Simulation summary

Crystal, System, Functional, Mo-F bond length (bond that breaks during the reaction) [Å], Molybdenum-fluorine bond order from Mayer analysis for the bond that the reaction breaks, Ti-Cl bond length (bond that breaks during the reaction) [Å], Titanium-chlorine bond order from Mayer analysis for the bond that the reaction breaks, d(Mo–Cl) for the bond formed by the reaction [Å], Mayer bond index of the Mo-Cl bond that the reaction creates
"post-reactive complex for MoO₂F₂ + TiCl₄ → MoO₂ClF + TiCl₃F (ligand exchange, gas phase)", singlet spin state, ωB97X-D3(BJ), 2.03, 0.45, 4.53, 0.00, 2.25, 1.10